Computed values

| crystal | case | theory | result |
|---|---|---|---|
| P21/c ZrO2 with 6.25% Al on the cation sublattice, 1.56% compensating vacancies on the O sublattice and sequential dopant filling of adjacent (010) cation planes (indexed in the polar cell) | stress-free, Zr30Al2O63 cell | r²SCAN+rVV10 | average clamped static dielectric constant 19.7; smallest eigenvalue of the static ε_r tensor at zero strain change 17.0; middle principal static relative permittivity at fixed strain 20.1; ε_max^S (static, largest principal value) 21.8 |
| polar orthorhombic (Pca21) HfO2 with N on 3.12% of the anion sites and compensating vacancies on 1.56% of the O sites | stress-free, Hf32O61N2 cell | DFT-LDA | average clamped static dielectric constant 21.0; static dielectric constant for E ∥ a (long axis), clamped cell 19.1; ε_b at fixed strain (static) 22.6; clamped static relative permittivity along the polar axis c 21.3 |